trigonal ordered Ge$_{0.5}$Si$_2$Sn$_{0.5}$C$_2$ [P3m1], (11$\bar{2}$0) plane strained biaxially by +1.6%, remaining dimensions unchanged by DFT-PBE → density of states within about 0.2 eV of the Fermi energy 0.144 states/eV per atom, ΔE vs. the undeformed cell 7.519 meV per atom, average of the two in-plane principal stresses (tension taken as positive) 5.618 GPa